DFT results

* clean InAs(110), etch step (*As)2(*AsF)InF → the surface without it + InF(g) (InF leaving; once the site has reacted with 1 F2), cell area 1.57 nm²: r²SCAN+rVV10 (remark: not checked against measurements; it's only for a move to another site) energy of reaction to the adsorbed products, desorption energy not included 0.78 eV
* the reaction CHCHCHCHCO* → CCHCHCHCO* + H* on Pt(111): RPBE//rev-vdW-DF2 activation energy from the adsorbed reactant 0.66 eV